Simulation summary

We ran DFT-r2SCAN on Sc10Sb3As5Se2 in Pm and found that its density is 5.089 g/cm³, its mean distance to the nearest neighbour is 2.733 Å, its lattice constant a is 8.835 Å, its lattice constant b is 5.617 Å, its lattice constant c is 8.860 Å and its β of the conventional cell is 90.10 °.

When K3Ag2AuAs2 in C2/m is calculated with DFT-HSE06, the density is 4.970 g/cm³, the mean distance to the nearest neighbour is 2.889 Å, the lattice constant a is 10.70 Å, the lattice constant b is 6.015 Å, the lattice constant c is 8.030 Å and the β of the conventional cell is 118.5 °.

We ran DFT-r2SCAN on Ta12Sn3Au in Fm-3 and found that its density is 15.42 g/cm³, its mean distance to the nearest neighbour is 2.709 Å, its lattice constant a is 10.55 Å, its mean distance from Sn to its 12 nearest neighbours is 2.943 Å and its mean distance from Au to its 12 nearest neighbours is 2.962 Å.

When Ti6CuTe2 in P-62m is calculated with DFT-r2SCAN, the density is 6.351 g/cm³, the mean distance to the nearest neighbour is 2.659 Å, the lattice constant a is 7.110 Å, the lattice constant c is 3.619 Å and the mean distance from Ti to its 11 nearest neighbours is 2.930 Å.

We ran DFT-r2SCAN on MgCd3Cu6Si2 in P3m1 and found that its density is 7.668 g/cm³, its mean distance to the nearest neighbour is 2.576 Å, its lattice constant a is 5.051 Å, its lattice constant c is 7.832 Å, its mean distance from Mg to its 16 nearest neighbours is 2.938 Å and its mean distance from Cd to its 16 nearest neighbours is 2.946 Å.

When Rb5KAsBi in P3m1 is calculated with DFT-HSE06, the density is 3.306 g/cm³, the mean distance to the nearest neighbour is 3.586 Å, the lattice constant a is 6.292 Å, the lattice constant c is 10.99 Å, the mean distance from K to its 3 nearest neighbours is 3.742 Å and the mean distance from Rb to its 3 nearest neighbours is 3.745 Å.

When AlBSb2 in I-42d is calculated with DFT-HSE06, the density is 4.743 g/cm³, the mean distance to the nearest neighbour is 2.402 Å, the lattice constant a is 9.857 Å, the lattice constant c is 8.110 Å, the mean distance from Al to its 4 nearest neighbours is 2.609 Å and the mean distance from B to its 4 nearest neighbours is 2.365 Å.

We ran DFT-r2SCAN on GeO2 (germanium dioxide) in Ibam and found that its density is 3.961 g/cm³, its mean distance to the nearest neighbour is 1.734 Å, its lattice constant a is 4.875 Å, its lattice constant b is 11.36 Å, its lattice constant c is 9.507 Å and its mean distance from Ge to its 4 nearest neighbours is 1.739 Å. Experiment gives GeO2 (phase not stated) a density of 4.228 g/cm³ (298 K).